Calculated properties

| compound | space group | case | functional | result | experimental value |
|---|---|---|---|---|---|
| Li₅NbO₅ | C2/m | - | r²SCAN | volumetric mass density 3.24 g/cm3; signed distance to the hull of all other phases (positive above) 10 meV/atom; atomisation energy per atom 5.03 eV/atom | - |
| calcite-type InBO₃ | - | - | r²SCAN | volumetric mass density 5.50 g/cm3; signed distance to the hull of all other phases (positive above) -90 meV/atom; atomisation energy per atom 5.71 eV/atom | - |
| La₃Co₂Ga₃ | C2/m | - | r²SCAN | volumetric mass density 7.06 g/cm3; signed distance to the hull of all other phases (positive above) 60 meV/atom; atomisation energy per atom 4.18 eV/atom; DOS at EF 0.50 per eV per atom | - |
| Sc2W3O12 | Pbcn | no spin | r²SCAN | volumetric mass density 4.43 g/cm3; atomisation energy per atom 6.68 eV/atom | Sc2W3O12 (Pbcn): density 4440 kg/m³ |